DFT results

crystal	space group	system	functional	remark	result
α-cristobalite SiO2(101) with 4.9 single silanols per nm²	-	reaction O-Ta(NMe2)4* + O3 → O-Ta(NMe2)3(NMeCH2-OOOH)* (oxidant's insertion; following O-H* + Ta(NMe2)5 → O-Ta(NMe2)4* + HNMe2; the grafted Ta is bonded to one O of the surface), 1.63 nm² cell	HSE06-D3(BJ)//r2SCAN+rVV10	not checked against measurements; a higher saddle may lie on the way; a spin crossing wasn't calculated; an electron probably moves on adsorption; one determinant describes ozone poorly; the surface has already gained unpaired spins	activation barrier from the adsorbed state 0.74 eV
bare α-Al2O3(1-102)	-	Br atom (bonded to Al of the surface; accepting an H bond from O) of reacted HBr (split into Br (on Al) and H (on O)), coverage 0.82 per nm²	r2SCAN ΔSCF on r2SCAN+rVV10 geometries	not checked against measurements; other products may be lower	chemical shift ΔEb of the bromine 3d5/2 binding energy relative to bromine bonded to hydrogen in HBr vapour -3.54 eV; Br 3d5/2 binding-energy shift excluding final-state relaxation, relative to Br bound to H in gaseous HBr -1.70 eV; electronic relaxation part of the bromine 3d5/2 XPS shift, referenced to Br attached to H in HBr vapour -1.84 eV
surface reaction cyclo[CH(CH₂CH₃)CH₂CH₂CH₂CH₂](ads) → cyclo[C(CH₂CH₃)CH₂CH₂CH₂CH₂](ads) + H(ads) on Ir(100)	-	-	r2SCAN+rVV10//rev-vdW-DF2	not checked against measurements	reaction energy at infinite separation of the adsorbed species -0.34 eV
monoclinic HfO2	P21/c	N on O's site next to Sc on Hf's site, in its lowest form at each charge	HSE06	the pair may not be bound; not checked against measurements	algebraically smallest eigenvalue of Pij, the elastic dipole tensor, in the -2 charge state with EF at the valence-band edge (positive if the crystal expands) 0.9 eV; middle eigenvalue of the elastic dipole tensor, charge state -2, EF at the valence band maximum (positive for lattice expansion) 1.3 eV; largest elastic dipole eigenvalue at charge -2, Fermi energy at the valence-band maximum (positive if the lattice expands) 10.5 eV